According to r²SCAN+rVV10, an unsupported ultrathin film of rutile-phase SnO2 (P42/mnm) consisting of 6 cation planes parallel to (100) (2×1 cell, with 1 × (O replaced by 2 F) on each face per 30 Å² cell) (remark: not checked against measurements) has a longitudinal surface stress along the 6.40 Å edge of the surface cell (negative if compressive) of 1.67 N/m, a surface stress in the in-plane direction orthogonal to the 6.40 Å edge of the surface cell (positive values tensile) of -0.10 N/m and an absolute in-plane shear surface stress parallel to the 6.40 Å cell edge of 0.00 N/m.